Simulation summary

PBEsol predicts that a foreign Pt atom on the (100) crystal face of copper (space group Fm-3m, No. 225) ((9 -1 1) vicinal slab, no reconstruction, steps ∥ [011], terraces 11.4 Å across, 1 Pt/7.6 Å of step, Pt-for-Cu substitution in the surface layer at mid-terrace) (remark: converged only to about 0.04 eV) has a work-function shift Δφ with respect to the clean surface of 0.10 eV.
PBEsol predicts that the solute Ru on the (111) surface of Ir (space group Fm-3m) (unreconstructed, with the B step (close-packed, with a triangular microfacet), on the vicinal (332) surface with terraces 12.5 Å wide, one Ru per 8.1 Å of step, with Ru in place of a top-layer Ir atom in the terrace's middle) (remark: converged only to about 0.04 eV) has a work-function shift Δφ with respect to the clean surface of 0.15 eV.